MgZnO2 (Cm)
functional: MACE-MPA-0 (machine-learned potential)
volume: 12 Å³/atom

Pb2MgSe2Te (P-3m1), +2.4% uniaxial strain along [0001]
functional: DFT-PBEsol
lattice constant a: 4.200 Å
lattice constant c: 10.79 Å
density: 7.294 g/cm³
mean distance to the nearest neighbour: 2.967 Å
shortest distance from Pb to its first shell of neighbours: 3.074 Å
longest distance from Pb to its first shell of neighbours: 3.180 Å

Ge2 Mg1 Sb4 Sn1 (Cm, #8), +3% uniaxial strain along [010], other dimensions held
functional: SCAN
density of states within about 0.2 eV of the Fermi level: 0.379 states/eV per atom

Pt1 S4 Zr1 (P2/m, #10)
functional: DFT (LDA)
hole mass (harmonic mean over directions): 0.533 m_e

Cd3 O10 S3 (P2₁, #4), on the lattice of Cd3Se3O10
functional: DFT-PBE
calculated band gap: 3.2 eV

Ag1 Cu2 In1 (F-43m, #216), on the lattice of Li2AgIn
functional: DFT-r2SCAN
remark: without LO-TO splitting
highest zone-center phonon: 128 cm-1

Cd8 S7 Se1 (P3m1, #156), +1.5% uniaxial strain along [1-100]
functional: DFT (LDA)
lattice constant a: 4.138 Å
lattice constant c: 26.68 Å
density: 5.104 g/cm³
mean distance to the nearest neighbour: 2.506 Å
shortest distance from S to its first shell of neighbours: 2.492 Å
longest distance from S to its first shell of neighbours: 2.509 Å

Hf1 Si4 Zr3 (Pmmn, #59), on the lattice of HfTi3Si4
functional: optB88-vdW
density of states within about 0.4 eV of the Fermi level: 0.423 states/eV per atom

L12 TiAl₃
functional: DFT-PBE
bulk modulus: 107 GPa
observed: TiAl3 (tI8, I4/mmm): bulk modulus = 105.6 GPa (polycrystal, average of single-crystal constants)

Ge1 Sc2 Te4, isolated sheet, +2.4% uniaxial strain along a shortest lattice vector, other dimensions held
functional: DFT-HSE06
calculated smallest direct gap: 1.614 eV

In2Ga3P5 (R3m)
functional: DFT-PBEsol
hole mass (harmonic mean over directions): 0.205 m_e
shear modulus (Hill average): 41.66 GPa
Young's modulus (Hill average): 105.6 GPa
elastic constant C11: 136.2 GPa
elastic constant C12: 45.90 GPa

As2 K2 Ni1 (Cmcm, #63), -1.2% biaxial strain in the (100) plane
functional: DFT (LDA)
longest distance from K to its first shell of neighbours: 3.845 Å
strain normal to the (100) plane: 1.187 %